Calculated properties

At the r²SCAN level, Sr2BiSbO6 in #148 shows an electron effective mass of 0.49 m_e.
According to r²SCAN, SbB3O6 in #5 has an electron effective mass of 0.99 m_e.
According to r2SCAN+D4, CuHgSCl in Pmma has an electron effective mass of 0.40 m_e.
According to r²SCAN, Ca4SnS5 in #139 has an electron effective mass of 0.16 m_e.
According to r2SCAN+rVV10, CsMnBi in P4/nmm has an electron effective mass of 0.44 m_e.
According to r²SCAN, Sr2ZnAs2 in #59 has an electron effective mass of 0.25 m_e.
At the r²SCAN level, BaPbSn2O6 in #146 shows an electron effective mass of 0.54 m_e.
According to r2SCAN+rVV10, BiBr3 in #12 has an electron effective mass of 0.73 m_e.
According to r2SCAN+rVV10, KSnSb in R3m has an electron effective mass of 0.29 m_e.
At the r²SCAN level, Zn2As3Br in #9 shows an electron effective mass of 0.53 m_e.
According to r²SCAN, PbBr2 in Pnnm has an electron effective mass of 0.47 m_e.
According to r²SCAN, AlSbO4 in #65 has an electron effective mass of 0.33 m_e.
According to r²SCAN, BaCdTe2 in #62 has an electron effective mass of 0.29 m_e.
At the r²SCAN level, antifluorite Li2O shows an electron effective mass of 0.52 m_e.
According to r²SCAN, Ca5Ge5H2Br14 in #156 has an electron effective mass of 0.08 m_e.
At the r2SCAN+rVV10 level, In3ICl2 in #11 shows an electron effective mass of 0.34 m_e.